When LiSrAlF₆ (LiSAF) is calculated with r2SCAN, the electric field gradient V_zz at Li is 0.009 ×10²¹ V/m², the EFG asymmetry (Li) is 0.00, the magnitude of C_Q(Li) is 0.0083 MHz, the highest-frequency Li NQR line is 0.0042 MHz, the electric field gradient V_zz at Sr is -4.40 ×10²¹ V/m² and the EFG asymmetry (Sr) is 0.00.
When CaCoIrGe2 (space group I-4m2) is calculated with r2SCAN, the electric field gradient V_zz at Ca is -2.02 ×10²¹ V/m², the EFG asymmetry (Ca) is 0.00, the magnitude of C_Q(Ca) is 1.99 MHz, the highest-frequency Ca NQR line is 0.427 MHz, the electric field gradient V_zz at Co is -3.16 ×10²¹ V/m² and the EFG asymmetry (Co) is 0.05.
We ran r2SCAN on double perovskite Sr₂CdWO₆ (space group P2₁/c) and found that its electric field gradient V_zz at W is -2.09 ×10²¹ V/m² and its EFG asymmetry (W) is 0.75.
When Y2ScNi (space group Pnma) is calculated with r2SCAN, the electric field gradient V_zz at Ni is -5.42 ×10²¹ V/m², the EFG asymmetry (Ni) is 0.75, the magnitude of C_Q(Ni) is 21.2 MHz and the highest-frequency Ni NQR line is 11.6 MHz.
When hexagonal Nb₂Fe₃Cu (space group P6₃/mmc) is calculated with r2SCAN, the electric field gradient V_zz at Cu is -0.29 ×10²¹ V/m², the EFG asymmetry (Cu) is 0.00, the magnitude of C_Q(Cu) is 1.55 MHz and the highest-frequency Cu NQR line is 0.773 MHz.
We ran r2SCAN on monoclinic Ca₈AgZn₂ (space group C2/m) and found that its electric field gradient V_zz at Ag is 3.17 ×10²¹ V/m², its EFG asymmetry (Ag) is 0.65, its electric field gradient V_zz at Zn is -2.95 ×10²¹ V/m², its EFG asymmetry (Zn) is 0.28, its magnitude of C_Q(Zn) is 8.71 MHz and its highest-frequency Zn NQR line is 2.57 MHz.
We ran r2SCAN on tetragonal SrAgInF₆ (space group P4₂nm) and found that its electric field gradient V_zz at Ag is 3.38 ×10²¹ V/m², its EFG asymmetry (Ag) is 0.83, its electric field gradient V_zz at Sr is 4.72 ×10²¹ V/m², its EFG asymmetry (Sr) is 0.09, its magnitude of C_Q(Sr) is 34.8 MHz and its highest-frequency Sr NQR line is 5.80 MHz.
When MnPd12Au3 (space group P4/mmm) is calculated with r2SCAN, the electric field gradient V_zz at Mn is -0.40 ×10²¹ V/m², the EFG asymmetry (Mn) is 0.00, the magnitude of C_Q(Mn) is 3.16 MHz and the highest-frequency Mn NQR line is 0.947 MHz.
When cubic Yb₄Rh₇As₆ (space group Im-3m) is calculated with r2SCAN, the electric field gradient V_zz at As is 4.59 ×10²¹ V/m², the EFG asymmetry (As) is 0.00, the magnitude of C_Q(As) is 34.5 MHz and the highest-frequency As NQR line is 17.2 MHz.
When rhombohedral In₂BiTe (space group R-3m) is calculated with r2SCAN+rVV10, the electric field gradient V_zz at In is 0.39 ×10²¹ V/m², the EFG asymmetry (In) is 0.00, the magnitude of C_Q(In) is 7.27 MHz, the highest-frequency In NQR line is 1.21 MHz, the electric field gradient V_zz at Bi is -6.78 ×10²¹ V/m² and the EFG asymmetry (Bi) is 0.00.
We ran r2SCAN on tetragonal Ti₂Rh₂In (space group P4/mbm) and found that its electric field gradient V_zz at Ti is 4.42 ×10²¹ V/m², its EFG asymmetry (Ti) is 0.60, its magnitude of C_Q(Ti) is 26.4 MHz, its highest-frequency Ti NQR line is 5.45 MHz, its electric field gradient V_zz at Rh is -3.43 ×10²¹ V/m² and its EFG asymmetry (Rh) is 0.55.
We ran r2SCAN+U on orthorhombic Ti₂VO₆ (space group Pnnm) and found that its electric field gradient V_zz at Ti is -2.52 ×10²¹ V/m², its EFG asymmetry (Ti) is 0.05, its magnitude of C_Q(Ti) is 15.1 MHz, its highest-frequency Ti NQR line is 3.23 MHz, its electric field gradient V_zz at V is -1.60 ×10²¹ V/m² and its EFG asymmetry (V) is 0.22.
We ran r2SCAN on LuAgO2 (space group P63/mmc) and found that its electric field gradient V_zz at Ag is -20.1 ×10²¹ V/m², its EFG asymmetry (Ag) is 0.00, its electric field gradient V_zz at Lu is 23.0 ×10²¹ V/m², its EFG asymmetry (Lu) is 0.00, its magnitude of C_Q(Lu) is 1942 MHz and its highest-frequency Lu NQR line is 416 MHz.
When BaSr2AsN (space group P4/mmm) is calculated with r2SCAN+rVV10, the electric field gradient V_zz at Ba is -32.2 ×10²¹ V/m², the EFG asymmetry (Ba) is 0.00, the magnitude of C_Q(Ba) is 184 MHz, the highest-frequency Ba NQR line is 91.8 MHz, the electric field gradient V_zz at Sr is -23.5 ×10²¹ V/m² and the EFG asymmetry (Sr) is 0.00.
We ran r2SCAN on cubic Co₇Pd (space group Fm-3m) and found that its electric field gradient V_zz at Pd is 0.00 ×10²¹ V/m².
We ran r2SCAN on tetragonal Pd₅Pt₄In₄ (space group I4/m) and found that its electric field gradient V_zz at In is 5.38 ×10²¹ V/m², its EFG asymmetry (In) is 0.97, its magnitude of C_Q(In) is 100 MHz and its highest-frequency In NQR line is 15.4 MHz.